Computed values

| Crystal | Symmetry | Theory | Result |
|---|---|---|---|
| Sr2NiNbO6 | I4/m | r²SCAN | shear elastic modulus 67 GPa; E 177 GPa |
| Fm-3m Co2FeSi(110) on Fd-3m LaRh2(110) | - | r²SCAN+rVV10 | ideal work of separation (W_sep) 3.51 J/m²; minimum atom–atom distance between film and substrate 2.35 Å; work function difference (Co2FeSi minus LaRh2) 1.16 eV |